Task: estimate the r²SCAN result for H_i defect in amorphous In-W oxide, cation ratio In:W = 5:1 (remark: a learned potential made the glass; not checked against measurements; the RPA puts such levels lower in energy; single trapped electrons weren't searched, and may be lower in hybrids).
Answer: standard deviation across samples of the (+1/-1) charge transition level, using the most stable site for each charge state (hydride only for charge -1) 0.09 eV and σ[ε(+1/-1)] over samples, each charge at its lowest-energy site 0.10 eV